Calculated properties

## interstitial H near the interface of amorphous HfO2 on amorphous Al2O3, 1.0 Å into the amorphous Al2O3 from interface 1, bonded to 1 O at charge +1, bonded to 1 Al + 1 Hf at charge -1
r²SCAN results
remark: one site in one model; the same calculation in HSE06 missed its lab check
ε(+1/-1) − E_VBM, a-HfO2: 2.89 eV

## the aqueous cleavage of the In-N bond of In(OH)2(H2O)-NHIn(OH)2(H2O) (a cluster model of InN) by HF with H3O⁺, 3 further explicit waters, etchant at 1 mol/L, its parts already together, a path on which the metal first binds the new group
ωB97M-V/SMD//B3LYP-D4 results
remark: this method missed its lab check; the metal has fewer neighbors than in many solids, so may react far more easily than its film; the metal may hold too few waters; ωB97M-V's barriers on metals are below measured ones; forms with a further bridge, which can be much lower, were left out
Gibbs free energy barrier at 25 °C (largest rise from the reactants or any preceding minimum): 78.9 kJ/mol
log10 of the per-bond transition state theory rate in s⁻¹ at 25 °C with 1 M preformed etchant complex: -1.0